Computed values

Calculations on Ba2PtInO6 (space group R-3m, rhombohedral) with r2SCAN meta-GGA yield a resistivity × MFP, worst axis of 94.9 ×10⁻¹⁶ Ω m² and a transport spin polarisation of -100 %. With r2SCAN meta-GGA, we obtain for Mg5Ni4Cu (space group P4/mmm, tetragonal) a resistivity × MFP, worst axis of 16.3 ×10⁻¹⁶ Ω m². Calculations on Ti4CuZn3 (space group P4/mmm, tetragonal) with r2SCAN meta-GGA yield a resistivity × MFP, worst axis of 21.4 ×10⁻¹⁶ Ω m². Calculations on Ba3Zn11 (space group Immm) with r2SCAN meta-GGA yield a resistivity × MFP, worst axis of 31.9 ×10⁻¹⁶ Ω m². Calculations on BaPd2AuP (space group P4/nmm, tetragonal) with r2SCAN meta-GGA yield a resistivity × MFP, worst axis of 37.1 ×10⁻¹⁶ Ω m². With r2SCAN meta-GGA, we obtain for FeAl (space group Imma, orthorhombic) a resistivity × MFP, worst axis of 22.3 ×10⁻¹⁶ Ω m². With r2SCAN meta-GGA, we obtain for Sc2NiAg (space group P4/mmm, tetragonal) a resistivity × MFP, worst axis of 9.21 ×10⁻¹⁶ Ω m². With r2SCAN meta-GGA, we obtain for MnPu2N2Te2 (space group C2/m, monoclinic) a resistivity × MFP, worst axis of 335 ×10⁻¹⁶ Ω m² and a transport spin polarisation of 100 %. With r2SCAN meta-GGA, we obtain for Ba8In2Si (space group C2/m, monoclinic) a resistivity × MFP, worst axis of 130 ×10⁻¹⁶ Ω m² and a transport spin polarisation of 97 %. With r2SCAN meta-GGA, we obtain for Ca4Pd3Si (space group Pmm2, orthorhombic) a resistivity × MFP, worst axis of 90.4 ×10⁻¹⁶ Ω m². With r2SCAN meta-GGA, we obtain for PtAg4 (space group R-3m, rhombohedral) a resistivity × MFP, worst axis of 15.0 ×10⁻¹⁶ Ω m². Calculations on Hf2ZrZn6 (space group P6/mmm, hexagonal) with r2SCAN meta-GGA yield a resistivity × MFP, worst axis of 12.8 ×10⁻¹⁶ Ω m². Calculations on Ta2Nb4C3As3 (space group C2/c) with r2SCAN meta-GGA yield a resistivity × MFP, worst axis of 15.5 ×10⁻¹⁶ Ω m². With r2SCAN meta-GGA, we obtain for Mg2NiAs2 (space group P63/mmc, hexagonal) a resistivity × MFP, worst axis of 17.9 ×10⁻¹⁶ Ω m². With r2SCAN meta-GGA, we obtain for CaAl3 (space group R-3m, rhombohedral) a resistivity × MFP, worst axis of 16.8 ×10⁻¹⁶ Ω m². Calculations on CrNi9Si2 (space group P4/mmm, tetragonal) with r2SCAN meta-GGA yield a resistivity × MFP, worst axis of 27.4 ×10⁻¹⁶ Ω m² and a transport spin polarisation of 16 %.